[HSE06] diamond cubic Si (Fd-3m), S on Si's site next to interstitial H, charge 0, spin 1/2, about C3v symmetry, nucleus: Si with 1 H at 1.52 Å and 3 Si at 2.33 Å, 4.53 Å from the atom with the most spin (remark: the cell is far too small for this state; the isotropic part lacks core polarization): ²⁹Si A-tensor principal component of least magnitude = -31.7 MHz, ²⁹Si A-tensor principal component of second-largest magnitude = -31.7 MHz, largest-magnitude principal value of the ²⁹Si hyperfine tensor = -32.3 MHz